crystal	space group	system	functional	remark	result
amorphous In-Ga-O with In:Ga = 1:5	-	O atom (neighbours Ga at 1.82 Å (which has 4 O), Ga at 1.89 Å (4 O), Ga at 2.12 Å (5 O); 2.59 Å from the defect) at an O vacancy (charge 0; the missing O was bonded to 3 Ga; nearest metals Ga at 1.4 Å, Ga at 1.7 Å, Ga at 2.1 Å, Ga at 3.1 Å and Ga at 3.6 Å)	HSE06 ΔSCF on r²SCAN geometries	not checked against measurements; a learned potential made the glass	O 1s BE shift vs. mean O BE of the defect-free film -0.41 eV
monoclinic HfO2	P21/c	Lu on Hf's site next to Y on Hf's site, charge 0, atom: O with 1 O at 1.50 Å, 1 Hf at 2.20 Å, 1 Lu at 2.20 Å and 1 Y at 3.02 Å, 2.2 Å from the defect	PBEsol ΔSCF on r²SCAN geometries	such values missed their lab check; less sure, as charge may have moved towards the hole	oxygen 1s core-electron binding energy minus its value at the same site in the defect-free lattice 2.26 eV; O 1s binding energy minus its site-averaged value in the defect-free lattice 2.02 eV
monoclinic zirconium(IV) oxide	P21/c	Si–Hf defect pair (Si_Zr–Hf_Zr), charge 0, atom: O with 1 Si at 1.64 Å, 1 Zr at 2.19 Å and 1 Hf at 2.21 Å, 1.6 Å from the defect	r²SCAN ΔSCF	such values missed their lab check	oxygen 1s core-electron binding energy minus its value at the same site in the defect-free lattice 1.11 eV; O 1s binding energy minus its site-averaged value in the defect-free lattice 0.89 eV; initial-state contribution to the O 1s core-level shift relative to the same site in the perfect crystal 0.52 eV; final-state contribution to the O 1s core-level shift relative to the same site in the perfect crystal 0.59 eV
amorphous In-Ga-Zn-O (In:Ga:Zn = 3:2:1)	-	O atom (neighbours Ga at 1.88 Å (which has 4 O), Ga at 1.95 Å (3 O), Zn at 2.01 Å (5 O), In at 2.32 Å (5 O); 2.52 Å from the defect) at an O vacancy (charge 0; the missing O was bonded to 2 In, 1 Ga and 1 Zn; nearest metals Zn at 1.5 Å, Ga at 1.7 Å, In at 2.2 Å, In at 2.7 Å and In at 3.2 Å)	HSE06 ΔSCF on r²SCAN geometries	not checked against measurements; a learned potential made the glass	O 1s BE shift vs. mean O BE of the defect-free film 0.15 eV
amorphous In-Zn-O with In:Zn = 2:1	-	O atom (neighbours Zn at 1.96 Å (which has 4 O), Zn at 2.00 Å (5 O), In at 2.14 Å (4 O), In at 2.42 Å (6 O)), defect-free, quenched sample 7	r²SCAN ΔSCF	not checked against measurements; a learned potential made the glass	O 1s BE shift vs. mean O BE of the defect-free film 0.02 eV
tetragonal strontium titanium trioxide	-	Cd replacing Ti (Cd_Ti), charge -2, atom: O with 1 Ti at 1.81 Å, 1 Cd at 2.16 Å and 4 Sr at 2.51 to 3.11 Å, 2.2 Å from the defect	HSE06 ΔSCF on r²SCAN geometries	such values missed their lab check	oxygen 1s core-electron binding energy minus its value at the same site in the defect-free lattice -0.20 eV; O 1s binding energy minus its site-averaged value in the defect-free lattice -0.20 eV
amorphous HfO2 on amorphous In3GaZn2O8	-	O atom (bonded to 1 Zn at 1.94 Å and 2 Hf at 2.03 to 2.15 Å; 0.1 Å into the amorphous HfO2 from the interface) in a stack	r²SCAN ΔSCF on HSE06 geometries	atoms' shifts narrowly missed their lab check; one small model of the interface	E_B − ⟨E_B⟩ for O 1s (average taken inside the amorphous HfO2) -0.01 eV
amorphous Ga-Zn-O with Ga:Zn = 2:1	-	O atom (neighbours Ga at 1.91 Å (which has 4 O), Ga at 1.97 Å (4 O), Ga at 2.09 Å (5 O), Zn at 2.25 Å (4 O); 2.0 Å from the defect) at an O vacancy (charge +2; the missing O was bonded to 2 Ga and 1 Zn; nearest metals Zn at 1.9 Å, Ga at 1.9 Å, Ga at 3.0 Å, Zn at 3.3 Å and Ga at 3.5 Å)	r²SCAN ΔSCF	not checked against measurements; a learned potential made the glass; without the cell's charged background, about 0.2 eV higher per unit of positive charge	O 1s BE shift vs. mean O BE of the defect-free film 0.96 eV
Hf0.5Zr0.5O2/SiO2 on Si(001)	-	O atom (bonded to 2 Si at 1.59 to 1.72 Å with an angle of 149°; 2.3 Å from the defect's centre; 1.4 Å into the amorphous SiO2 from the Si/SiO2 interface at the channel's lower face) at interstitial H (charge -1; 2.5 Å into the amorphous SiO2 from the SiO2/Hf0.5Zr0.5O2 interface nearest the channel's lower face) in a stack	HSE06 ΔSCF	atoms' shifts narrowly missed their lab check; one small model of the interface; atoms move off their sites	ΔBE of O 1s (reference: mean line inside the a-SiO2 on top of the channel, defect absent) -1.37 eV
amorphous In-Zn-O with In:Zn = 1:3	-	O atom (neighbours Zn at 1.87 Å (which has 3 O), Zn at 2.02 Å (4 O), Zn at 2.08 Å (4 O), In at 2.26 Å (5 O); 1.49 Å from the defect) at an O vacancy (charge +2; the missing O was bonded to 1 In and 3 Zn; nearest metals Zn at 2.1 Å, Zn at 2.1 Å, In at 2.5 Å, Zn at 2.8 Å and In at 3.3 Å)	r²SCAN ΔSCF	not checked against measurements; a learned potential made the glass; without the cell's charged background, about 0.2 eV higher per unit of positive charge	O 1s BE shift vs. mean O BE of the defect-free film 1.05 eV
SiO2/4H-SiC (polar faces)	-	O atom (bonded to 2 Si at 1.59 to 1.64 Å with an angle of 168°; 2.8 Å from the defect's centre; 2.6 Å into the amorphous SiO2 from the interface at the Si face (0001) of 4H-SiC) at a Si dangling bond (backed by three C) with added SH (charge 0; 0.8 Å into the amorphous SiO2 from the interface at the Si face (0001) of 4H-SiC) in a stack	r²SCAN ΔSCF on HSE06 geometries	atoms' shifts narrowly missed their lab check; one small model of the interface	core-level shift (CLS) of O 1s from its mean binding energy inside the pristine (defect-free) amorphous SiO2 -0.91 eV
monoclinic HfO2(001) between TaN(001) electrodes	-	O atom (bonded to 2 Hf at 2.00 to 2.20 Å and 1 Ta at 2.02 Å; 3.7 Å from the defect's centre; 1.8 Å into the monoclinic HfO2(001) from the electrode's outer plane) at Al on Hf's site (3.2 Å into the monoclinic HfO2(001) from the electrode's outer plane) in a stack	LAK ΔSCF on r²SCAN geometries	atoms' shifts narrowly missed their lab check; one small model of the interface; the stack has a lower, rebuilt form; includes a wider rearrangement of the stack; atoms move off their sites; the shift's zero is unsure by a few tenths of an eV	BE(O 1s) − mean BE(O 1s in defect-free monoclinic HfO2(001), 3–5.5 Å from the metal) -0.65 eV
HfSiO4 (hafnium(IV) silicate)	I41/amd	H–Al defect pair (H_i–Al_Si), charge 0, atom: O with 1 Al at 1.71 Å and 2 Hf at 2.03 to 2.19 Å, 1.7 Å from the defect	r²SCAN ΔSCF	such values missed their lab check	O 1s core-electron binding energy shift (ΔCEBE) relative to the pristine lattice -0.85 eV; initial-state O 1s binding-energy shift with respect to the pristine crystal -0.74 eV; final-state contribution to the O 1s core-level shift relative to the perfect crystal -0.11 eV
amorphous In-Zn-O with In:Zn = 1:5	-	O atom (neighbours Zn at 1.96 Å (which has 4 O), Zn at 1.98 Å (4 O), Zn at 2.06 Å (5 O), In at 2.23 Å (6 O)), defect-free, quenched sample 3	LAK ΔSCF on r²SCAN geometries	not checked against measurements; a learned potential made the glass	O 1s BE shift vs. mean O BE of the defect-free film -0.19 eV
amorphous Hf0.5Zr0.5O2 on amorphous SiO2	-	O atom (bonded to 1 Zr at 1.90 Å and 1 Hf at 1.96 Å with an angle of 155°; 3.6 Å from the defect's centre; 1.3 Å into the amorphous Hf0.5Zr0.5O2 from the interface) at an O vacancy (charge 0; 2.7 Å into the amorphous Hf0.5Zr0.5O2 from the interface) in a stack	PBEsol ΔSCF on HSE06 geometries	atoms' shifts narrowly missed their lab check; one small model of the interface	O 1s BE shift vs. the same atom without the defect 0.20 eV; initial-state part of the defect-induced O 1s BE shift (same atom, with vs. without the defect) 0.19 eV; O 1s chemical shift due to final-state effects, relative to the same atom in the defect-free system 0.01 eV
4H-SiC (11-20), clean	-	O atom (in OH; bonded to H, and to Si of the surface) of reacted H2O (split into OH (on Si) and H (on C)), coverage 0.93 per nm²	HSE06 ΔSCF on r²SCAN+rVV10 geometries	not checked against measurements; other products may be lower	O 1s BE shift from O with 2 bonded H neighbors in H2O vapor -3.43 eV